{"formula": "Pd5Pb", "sg": "R32", "xc": "OFR2", "density of states within about 0.2 eV of the Fermi level [states/eV per atom]": 0.704}